When WMoZr2N4 [P-6m2, No. 187] ((1+1) SL) is calculated with PBE, the energy of formation is -0.8 eV/atom. When Ga2V4PN [P-3m1, No. 164] ((1+1) SL) is calculated with SCAN (remark: doubtful: it includes the strain energy of another functional's geometry), the energy of formation is -0.6 eV/atom. When PdBrCl [P2/c, No. 13] ((2+2) SL) is calculated with rev-vdW-DF2, the energy of formation is -0.5 eV/atom. We ran r²SCAN+rVV10 on ZrHfCN [Pm, No. 6] ((2+2) SL) (remark: doubtful: it includes the strain energy of another functional's geometry) and found that its energy of formation is -1.6 eV/atom. We ran LDA on Hf4CN [I-4m2, No. 119] and found that its energy of formation is -1.1 eV/atom. When PtK2Se2 [Immm, No. 71] is calculated with LDA, the energy of formation is -0.9 eV/atom. When HgNb3 [Pm-3n, No. 223] is calculated with PBEsol, the energy of formation is 0.1 eV/atom. We ran PBEsol on AgAuNbTaSc2 [Cm, No. 8] ((2+2) SL) (remark: doubtful: it includes the strain energy of another functional's geometry) and found that its energy of formation is -0.1 eV/atom. We ran RPBE on NbTiZrN3 [P3m1, No. 156] (remark: doubtful: it includes the strain energy of another functional's geometry) and found that its energy of formation is -1.5 eV/atom. We ran PET-MAD-S 1.6 (machine-learned potential) on Hf2CN [C2/m, No. 12] and found that its energy of formation is -1.6 eV/atom. We ran PBE+D3 on AgNaO [P4/mmm, No. 123] ((2+2) SL) and found that its energy of formation is -0.6 eV/atom. We ran PBEsol on Cu3TeSe [P4mm, No. 99] ((1+1) SL) and found that its energy of formation is -0.1 eV/atom. When GaAlNAs [P3m1] is calculated with PBEsol, the energy of formation is -0.3 eV/atom. We ran r²SCAN+SOC on SnGePAs [Cm, No. 8] (remark: doubtful: it includes the strain energy of another functional's geometry) and found that its energy of formation is 0.1 eV/atom. When In4N2SbAs [Pmm2] (2 + 2 superlattice) is calculated with PBEsol, the energy of formation is 0.2 eV/atom. When Ni2CuFe [P2/m, No. 10] is calculated with SevenNet-0 (machine-learned potential), the energy of formation is 0.0 eV/atom. When Ga2In2P2SbAs [Pmm2, No. 25] ((3+3) SL) is calculated with MACE-MPA-0 (machine-learned potential), the energy of formation is -0.2 eV/atom. We ran PBEsol on NiAgCu2 [P4/mmm] and found that its energy of formation is 0.1 eV/atom. When Sn2CSi [P-4m2, No. 115] is calculated with PET-OMAD-S (machine-learned potential), the energy of formation is 0.6 eV/atom. We ran PBEsol on CdLaLiSbAs [Pmmm, No. 47] ((2+2) SL) and found that its energy of formation is -0.7 eV/atom. When PbSnSSe [P3m1, No. 156] ((1+1) SL) is calculated with PBEsol, the energy of formation is -0.4 eV/atom. We ran PBE on GeSiO4 [P2_1, No. 4] (remark: doubtful: it includes the strain energy of another functional's geometry) and found that its energy of formation is -2.2 eV/atom. When ZrHfGeSiS2 [P-4m2, No. 115] ((2+2) SL) is calculated with PBEsol, the energy of formation is -1.3 eV/atom. When CdSnSe2 [R-3m, No. 166] is calculated with PET-OMat-S (machine-learned potential), the energy of formation is -0.5 eV/atom. When NbTaCu2O6 [R-3, No. 148] ((1+1) SL) is calculated with LDA, the energy of formation is -2.3 eV/atom. When LuYO3 [P3m1, No. 156] ((3+3) SL) is calculated with MACE-MPA-0 (machine-learned potential), the energy of formation is -3.7 eV/atom. We ran LDA on AlY2N3 [Immm, No. 71] (remark: doubtful: it includes the strain energy of another functional's geometry) and found that its energy of formation is -1.7 eV/atom. When TiNbMo2 [C2/m] is calculated with LDA+SOC (remark: doubtful: it includes the strain energy of another functional's geometry), the energy of formation is -0.1 eV/atom. We ran SevenNet-0 (machine-learned potential) on NiCdS2 [P3m1, No. 156] and found that its energy of formation is -0.4 eV/atom. We ran r2SCAN on Ba4BiSb [P4/mmm] (2 + 2 superlattice) and found that its energy of formation is -1.0 eV/atom. When Nb2CaBaO6 [Amm2, No. 38] is calculated with PBEsol, the energy of formation is -2.9 eV/atom. We ran r²SCAN+D3(BJ) on SnInAu3Ag3 [P-6m2, No. 187] ((1+1) SL) (remark: doubtful: it includes the strain energy of another functional's geometry) and found that its energy of formation is -0.1 eV/atom.